[harmonic transition-state theory on r²SCAN+rVV10//rev-vdW-DF2] Si3H8* → SiH3SiH2* + SiH3* on the Ni/Si-terminated NiSi(010) surface (b < a < c) (remark: the same calculation in rev-vdW-DF2 missed its lab check on barriers; an adsorbate has partly split; a pose with a barely broken bond is lower): common logarithm of the rate constant of the back reaction in s⁻¹ per site, at 300 °C and unit coverages = 0.3
[harmonic transition-state theory on RPBE//rev-vdW-DF2] surface reaction RuCl4* + AlH2* ⟶ AlH2Cl* + RuCl3* on the Al-terminated RuAl(100) slab (remark: a bond is so stretched that an adsorbate may be little more than its pieces): common logarithm of the rate constant of the back reaction in s⁻¹ per site, at 300 °C and unit coverages = -1.3
[harmonic transition-state theory on r²SCAN+rVV10//rev-vdW-DF2] decomposition Ti(CH3)Cl3* → Ti(CH3)Cl2* + Cl* over Al-terminated γ-TiAl(110) (remark: the same calculation in rev-vdW-DF2 missed its lab check on barriers; the energy of spin polarization is rev-vdW-DF2's; the slab's lower magnetic state isn't used): common logarithm of the rate constant of the back reaction in s⁻¹ per site, at 300 °C and unit coverages = 12.3
[harmonic transition-state theory on rev-vdW-DF2] the reaction SiBrI2* → SiI2* + Br* on Si-terminated TiSi(210) (axes b < c < a) (remark: this method missed its lab check on barriers; a bond is so stretched that an adsorbate may be little more than its pieces; no saddle was found on the path): common logarithm of the rate constant of the back reaction in s⁻¹ per site, at 300 °C and unit coverages = 9.9
[harmonic transition-state theory on RPBE//rev-vdW-DF2] surface reaction Si2H6(ads) + Cl(ads) → SiH3SiH2(ads) + HCl(ads) on Si-terminated hexagonal MoSi2(10-11) (remark: a bond is so stretched that an adsorbate may be little more than its pieces): common logarithm of the rate constant of the back reaction in s⁻¹ per site, at 300 °C and unit coverages = 3.3
[harmonic transition-state theory on RPBE//rev-vdW-DF2] the reaction NH3* + I* → NH2* + HI* on Al-terminated θ-CuAl2(001) (remark: the barrier may be too low, as DFT didn't follow the whole path): common logarithm of the rate constant of the back reaction in s⁻¹ per site, at 300 °C and unit coverages = 9.2
[harmonic transition-state theory on RPBE//rev-vdW-DF2] H2* → 2 H* on Cl-precovered Mo(110) (8.9 Cl/nm²), simulation cell of 1.12 nm² in the surface plane (remark: the layer rearranges into a higher form than its reference, and a lower one may exist): common logarithm of the rate constant of the back reaction in s⁻¹ per site, at 300 °C and unit coverages = 6.6
[harmonic transition-state theory on optB88-vdW//rev-vdW-DF2] the reaction CH2CCHC(CH2)O* → CH2CCHCCH2* + O* on Si-terminated PtSi(011) (axes b < a < c) (remark: the same calculation in rev-vdW-DF2 missed its lab check on barriers; the surface itself rearranges): common logarithm of the rate constant of the back reaction in s⁻¹ per site, at 300 °C and unit coverages = 2.1